Computed values

Compound  Space group  Theory  Remark  Result
Zn4Ta2O9  P-3c1  r2SCAN  -  highest phonon frequency 815 cm-1; mean phonon frequency 334 cm-1; Debye temperature of the mean phonon frequency 640 K; widest phonon gap 0 cm-1; zero point energy 62.1 meV/atom; isochoric specific heat at 298 K 0.383 J/(g K)
LaGe  Cmcm  r2SCAN  -  highest phonon frequency 182 cm-1; mean phonon frequency 116 cm-1; Debye temperature of the mean phonon frequency 222 K; widest phonon gap 0 cm-1; zero point energy 21.5 meV/atom; isochoric specific heat at 298 K 0.229 J/(g K)
RbNdSe2  R-3m  r2SCAN+rVV10  -  highest phonon frequency 199 cm-1; highest longitudinal phonon frequency at gamma 199 cm-1; mean phonon frequency 110 cm-1; Debye temperature of the mean phonon frequency 211 K; widest phonon gap 0 cm-1; zero point energy 20.4 meV/atom
BaFeN2  C2/c  r2SCAN  may be too low, without LO-TO splitting  highest phonon frequency 729 cm-1
AgCu2SnF8  C2/m  r2SCAN  has imaginary modes; may be too low, without LO-TO splitting  highest phonon frequency 538 cm-1
orthorhombic GdF3  -  r2SCAN  -  highest phonon frequency 495 cm-1; mean phonon frequency 254 cm-1; Debye temperature of the mean phonon frequency 487 K; widest phonon gap 0 cm-1; zero point energy 47.2 meV/atom; isochoric specific heat at 298 K 0.405 J/(g K)
ZnGa2Se3S  P1  r2SCAN  -  highest phonon frequency 361 cm-1; highest longitudinal phonon frequency at gamma 361 cm-1; mean phonon frequency 176 cm-1; Debye temperature of the mean phonon frequency 337 K; widest phonon gap 38 cm-1; zero point energy 32.7 meV/atom
TlScSe2  R-3m  r2SCAN+rVV10  -  highest phonon frequency 296 cm-1; highest longitudinal phonon frequency at gamma 296 cm-1; mean phonon frequency 125 cm-1; Debye temperature of the mean phonon frequency 239 K; widest phonon gap 0 cm-1; zero point energy 23.2 meV/atom
SbB3O6  C2  r2SCAN  -  highest phonon frequency 1530 cm-1; highest longitudinal phonon frequency at gamma 1530 cm-1; mean phonon frequency 612 cm-1; Debye temperature of the mean phonon frequency 1174 K; widest phonon gap 82 cm-1; zero point energy 113.8 meV/atom
RhSi2O(PO4)3  P321  r2SCAN  -  highest phonon frequency 1289 cm-1; highest longitudinal phonon frequency at gamma 1289 cm-1; mean phonon frequency 555 cm-1; Debye temperature of the mean phonon frequency 1064 K; widest phonon gap 174 cm-1; zero point energy 103.1 meV/atom
LuSF  R-3m  r2SCAN  -  highest phonon frequency 511 cm-1; mean phonon frequency 220 cm-1; Debye temperature of the mean phonon frequency 422 K; widest phonon gap 0 cm-1; zero point energy 40.9 meV/atom; isochoric specific heat at 298 K 0.296 J/(g K)
CuSbS3  R-3  r2SCAN+rVV10  may be too low, without LO-TO splitting  highest phonon frequency 343 cm-1
GaPSe4  I-4  r2SCAN+rVV10  -  highest phonon frequency 456 cm-1; highest longitudinal phonon frequency at gamma 440 cm-1; mean phonon frequency 185 cm-1; Debye temperature of the mean phonon frequency 355 K; widest phonon gap 130 cm-1; zero point energy 34.4 meV/atom
CsReF8  P4/nmm  r2SCAN  -  highest phonon frequency 682 cm-1; mean phonon frequency 310 cm-1; Debye temperature of the mean phonon frequency 594 K; widest phonon gap 151 cm-1; zero point energy 57.6 meV/atom; isochoric specific heat at 298 K 0.419 J/(g K)
olivine-type Li2ZnI4  -  r2SCAN+rVV10  -  highest phonon frequency 281 cm-1; highest longitudinal phonon frequency at gamma 281 cm-1; mean phonon frequency 117 cm-1; Debye temperature of the mean phonon frequency 224 K; widest phonon gap 31 cm-1; zero point energy 21.7 meV/atom
W3MoSe4S4  P3m1  r2SCAN+rVV10  -  highest phonon frequency 431 cm-1; mean phonon frequency 240 cm-1; Debye temperature of the mean phonon frequency 460 K; widest phonon gap 0 cm-1; zero point energy 44.6 meV/atom; isochoric specific heat at 298 K 0.242 J/(g K)
Sr6YRh(BO3)6  R-3  r2SCAN  -  highest phonon frequency 1349 cm-1; highest longitudinal phonon frequency at gamma 1349 cm-1; mean phonon frequency 475 cm-1; Debye temperature of the mean phonon frequency 912 K; widest phonon gap 250 cm-1; zero point energy 88.4 meV/atom
Ti2FePtSb2  I-42d  r2SCAN  -  highest phonon frequency 327 cm-1; highest longitudinal phonon frequency at gamma 326 cm-1; mean phonon frequency 192 cm-1; Debye temperature of the mean phonon frequency 368 K; widest phonon gap 8 cm-1; zero point energy 35.7 meV/atom
pyrochlore Lu2V2O7  Fd-3m  r2SCAN+U  -  highest phonon frequency 788 cm-1; mean phonon frequency 332 cm-1; Debye temperature of the mean phonon frequency 637 K; widest phonon gap 57 cm-1; zero point energy 61.8 meV/atom; isochoric specific heat at 298 K 0.382 J/(g K)
Na2BaTiO4  I-42m  r2SCAN  -  highest phonon frequency 777 cm-1; highest longitudinal phonon frequency at gamma 777 cm-1; mean phonon frequency 303 cm-1; Debye temperature of the mean phonon frequency 582 K; widest phonon gap 226 cm-1; zero point energy 56.4 meV/atom
MnO(SO4)  Pnma  r2SCAN+U  -  highest phonon frequency 1225 cm-1; highest longitudinal phonon frequency at gamma 1216 cm-1; mean phonon frequency 508 cm-1; Debye temperature of the mean phonon frequency 974 K; widest phonon gap 145 cm-1; zero point energy 94.4 meV/atom
Sr(PF6)F  P-1  r2SCAN  -  highest phonon frequency 933 cm-1; highest longitudinal phonon frequency at gamma 933 cm-1; mean phonon frequency 371 cm-1; Debye temperature of the mean phonon frequency 711 K; widest phonon gap 149 cm-1; zero point energy 69.0 meV/atom
Ba5Pt2O9  P321  r2SCAN  -  highest phonon frequency 604 cm-1; mean phonon frequency 268 cm-1; Debye temperature of the mean phonon frequency 513 K; widest phonon gap 18 cm-1; zero point energy 49.7 meV/atom; isochoric specific heat at 298 K 0.276 J/(g K)
MnCrO4  Cmcm  r2SCAN+U  -  highest phonon frequency 974 cm-1; highest longitudinal phonon frequency at gamma 974 cm-1; mean phonon frequency 393 cm-1; Debye temperature of the mean phonon frequency 754 K; widest phonon gap 346 cm-1; zero point energy 73.1 meV/atom
GaAl2Sb3  Cc  r2SCAN+rVV10  -  highest phonon frequency 333 cm-1; highest longitudinal phonon frequency at gamma 329 cm-1; mean phonon frequency 182 cm-1; Debye temperature of the mean phonon frequency 350 K; widest phonon gap 79 cm-1; zero point energy 33.9 meV/atom
BaTeSe  Cc  r2SCAN+rVV10  -  highest phonon frequency 206 cm-1; highest longitudinal phonon frequency at gamma 180 cm-1; mean phonon frequency 92 cm-1; Debye temperature of the mean phonon frequency 176 K; widest phonon gap 38 cm-1; zero point energy 17.1 meV/atom
Na3B20  Cmmm  r2SCAN  -  highest phonon frequency 1262 cm-1; mean phonon frequency 609 cm-1; Debye temperature of the mean phonon frequency 1169 K; widest phonon gap 0 cm-1; zero point energy 113.3 meV/atom; isochoric specific heat at 298 K 1.08 J/(g K)
EuIrP  P2_13  r2SCAN  -  highest phonon frequency 430 cm-1; mean phonon frequency 182 cm-1; Debye temperature of the mean phonon frequency 349 K; widest phonon gap 141 cm-1; zero point energy 33.8 meV/atom; isochoric specific heat at 298 K 0.183 J/(g K)
Sc8Te  P-62m  r2SCAN  -  highest phonon frequency 256 cm-1; mean phonon frequency 165 cm-1; Debye temperature of the mean phonon frequency 317 K; widest phonon gap 0 cm-1; zero point energy 30.7 meV/atom; isochoric specific heat at 298 K 0.435 J/(g K)
HfNF  P21/c  r2SCAN  -  highest phonon frequency 854 cm-1; highest longitudinal phonon frequency at gamma 854 cm-1; mean phonon frequency 340 cm-1; Debye temperature of the mean phonon frequency 651 K; widest phonon gap 0 cm-1; zero point energy 63.2 meV/atom
Ba2MgC6O6N6  R-3  r2SCAN  -  highest phonon frequency 1589 cm-1; highest longitudinal phonon frequency at gamma 1589 cm-1; mean phonon frequency 657 cm-1; Debye temperature of the mean phonon frequency 1260 K; widest phonon gap 150 cm-1; zero point energy 122.2 meV/atom
CaPtSb  Pnma  r2SCAN  -  highest phonon frequency 224 cm-1; mean phonon frequency 129 cm-1; Debye temperature of the mean phonon frequency 247 K; widest phonon gap 0 cm-1; zero point energy 24.0 meV/atom; isochoric specific heat at 298 K 0.202 J/(g K)